Compound & Method & Result \\
\hline
bilayer with GaS on top of Bi$_{2}$Te$_{2}$S & HSE06 with r2SCAN's spin-orbit shift & computed E$_{g}$(GaS) 3.30 eV \\
bilayer with CF on top of Bi$_{2}$Te$_{2}$S & HSE06 with r2SCAN's spin-orbit shift & computed E$_{g}$(CF) 4.91 eV \\
bilayer with BiTeBr on top of Bi$_{2}$Se$_{3}$ & HSE06 with r2SCAN's spin-orbit shift & computed E$_{g}$(BiTeBr) 1.41 eV \\